First-principles data

Compound, Space group, System, Functional, Result
Pb2GeSn, P3m1, -, PET-MAD-S 1.6 (machine-learned potential), lowest optical phonon at the zone centre (negative if imaginary) 18.77 cm⁻¹
CuAl, #123, -, PBEsol, lowest optical phonon at the zone centre (negative if imaginary) 247.6 cm⁻¹
IrPt3GeSi3, Pm, -, SevenNet-0 (machine-learned potential), lowest optical phonon at the zone centre (negative if imaginary) 14.72 cm⁻¹
WMoSe4, P-6m2, "+2% biaxial strain in the (0001) plane, other dimensions held", PBE+D3(BJ), lowest optical phonon at the zone centre (negative if imaginary) 25.60 cm⁻¹
MoReS6, #83, -, PBEsol, lowest optical phonon at the zone centre (negative if imaginary) 54.81 cm⁻¹
Ti3Mo3C2N4, #156, -, PET-MAD-S 1.6 (machine-learned potential), lowest optical phonon at the zone centre (negative if imaginary) 93.79 cm⁻¹
lead zirconate titanate 50/50, #107, -, PBE, lowest optical phonon at the zone centre (negative if imaginary) 20.61 cm⁻¹
SnPbSSe, P3m1, -, LDA, lowest optical phonon at the zone centre (negative if imaginary) 40.89 cm⁻¹
TiSiO4, Cmmm, -0.5% biaxial strain in the (001) plane, rigid-ion Morse (force field), lowest optical phonon at the zone centre (negative if imaginary) -35.75 cm⁻¹
Al2AsSb, P3m1, +3% uniaxial strain along [1-100], PET-OMat-S (machine-learned potential), lowest optical phonon at the zone centre (negative if imaginary) 57.30 cm⁻¹
CoNbSi2, #47, -, PET-OMat-S (machine-learned potential), lowest optical phonon at the zone centre (negative if imaginary) -110.7 cm⁻¹
CdMgSSe, #156, -0.75% biaxial strain in the (0001) plane, PBE, lowest optical phonon at the zone centre (negative if imaginary) 49.83 cm⁻¹; mean electronic relative permittivity 5.284; long-wavelength refractive index (mean over directions) 2.299
AlBNP, #187, -, LDA, lowest optical phonon at the zone centre (negative if imaginary) 48.52 cm⁻¹
ordered Mg0.5Cd0.5Te, #160, "-3% biaxial strain in the (0001) plane, other dimensions held", PBEsol, lowest optical phonon at the zone centre (negative if imaginary) 24.97 cm⁻¹
cubic gallium(III) antimonide, -, +3% biaxial strain in the (001) plane, SevenNet-0 (machine-learned potential), lowest optical phonon at the zone centre (negative if imaginary) 172.1 cm⁻¹
PbCd2SSe2, P-3m1, -, AM05, lowest optical phonon at the zone centre (negative if imaginary) 49.47 cm⁻¹
tin antimonide, #191, at 1.5 GPa, LDA, lowest optical phonon at the zone centre (negative if imaginary) 25.16 cm⁻¹
h-BN, P63/mmc, "+1.5% biaxial strain in the (0001) plane, other dimensions held", LDA, lowest optical phonon at the zone centre (negative if imaginary) 46.20 cm⁻¹
ThSbS, P4/nmm, -, SevenNet-0 (machine-learned potential), lowest optical phonon at the zone centre (negative if imaginary) 40.07 cm⁻¹
Ba2SrZr3O9, #164, -, rigid-ion Morse (force field), lowest optical phonon at the zone centre (negative if imaginary) 81.05 cm⁻¹
hafnium germanate, #65, +1% biaxial strain in the (001) plane, LDA, lowest optical phonon at the zone centre (negative if imaginary) 141.3 cm⁻¹; mean electronic relative permittivity 4.663; long-wavelength refractive index (mean over directions) 2.159
AlBNSb, #187, -, vdW-DF-C09, lowest optical phonon at the zone centre (negative if imaginary) -276.8 cm⁻¹
galena (lead monosulfide), -, +2.4% uniaxial strain along [001], PET-OMat-S (machine-learned potential), lowest optical phonon at the zone centre (negative if imaginary) -55.03 cm⁻¹
HfTiSO, #156, -, PBEsol, lowest optical phonon at the zone centre (negative if imaginary) 166.1 cm⁻¹